1. Lu2Cu2In in P4/mbm: DFT-r2SCAN E_f -0.4 eV/atom
2. Ca2NiAs2 in Cmc21: DFT-r2SCAN E_f -1.0 eV/atom
3. La2PtGa7 in P-4m2: DFT-r2SCAN E_f -0.7 eV/atom
4. Ca8In2Sn in C2/m: DFT-r2SCAN E_f -0.5 eV/atom
5. HfNi15Sn4 in P4/mmm: DFT-r2SCAN E_f -0.2 eV/atom
6. KNpTaO6 in Imma: DFT-r2SCAN E_f -2.9 eV/atom
7. RbIn2AcCl6 in R3: r2SCAN+rVV10 E_f -2.0 eV/atom
8. Ca2ScPd4Sn3 in P-4m2: DFT-r2SCAN E_f -0.8 eV/atom
9. CsCuCmS3 in Cmcm: r2SCAN+rVV10 E_f -1.5 eV/atom
10. CeEu3O6 in R-3: DFT-r2SCAN E_f -3.4 eV/atom
11. CsPm(SeO4)2 in P-3: DFT-r2SCAN E_f -1.7 eV/atom
12. C10H16N6O6 in P21/c: r2SCAN+rVV10 E_f -0.2 eV/atom
13. La6CoIr2Pd in R3: DFT-r2SCAN E_f -0.5 eV/atom
14. TlNp2F8 in C2/m: r2SCAN+U E_f -3.7 eV/atom
15. FeCo2Ir in P4/mmm: DFT-r2SCAN E_f 0.0 eV/atom
16. NaHgIF2 in P21/m: r2SCAN+rVV10 E_f -1.7 eV/atom